{"formula": "monoclinic Ga6N5Sb", "sg": "Pm, no. 6", "case": "neutral gallium vacancy (site 4 of 6), periodic cell with 24 atoms", "xc": "GGA-PBEsol", "density of states within about 0.4 eV of the Fermi energy [states/eV per atom]": 0.289}
{"formula": "LaPdBi2", "sg": "C2/m", "case": "Sn substituting for Bi (4-fold site), 1 in 16", "xc": "GGA-PBEsol", "density of states within about 0.4 eV of the Fermi energy [states/eV per atom]": 0.542}
{"formula": "monoclinic Ge3Si4Sn5", "sg": "Pm, no. 6", "xc": "rMS-RPBEl", "density of states within about 0.4 eV of the Fermi energy [states/eV per atom]": 0.088}
{"formula": "orthorhombic CuPdSc", "sg": "Cmcm, no. 63", "xc": "HSE", "density of states within about 0.4 eV of the Fermi energy [states/eV per atom]": 0.503}
{"formula": "TaMo7Ga4C4", "sg": "C2/m", "case": "close pair", "xc": "GGA-PBEsol", "density of states within about 0.4 eV of the Fermi energy [states/eV per atom]": 0.568, "binding energy Eb of the defect pair (negative for attraction) [eV]": -0.017}
{"formula": "monoclinic SrZn3", "sg": "C2/m, no. 12", "case": "lithium-for-zinc substitution (site 3 of 3), 1 in every 27 substituted", "xc": "HISS", "density of states within about 0.4 eV of the Fermi energy [states/eV per atom]": 0.406}
{"formula": "tetragonal MgO8Ti4", "sg": "I-4m2, no. 119", "case": "neutral titanium interstitial, periodic cell with 26 atoms", "xc": "PBEsol+U", "remark": "doubtful: a missing or small moment may come from starting with too little spin, or none", "density of states within about 0.4 eV of the Fermi energy [states/eV per atom]": 0.287}
{"formula": "trigonal C2Nb3Sn2Ti", "sg": "P3m1, no. 156", "xc": "r²SCAN", "density of states within about 0.4 eV of the Fermi energy [states/eV per atom]": 0.504}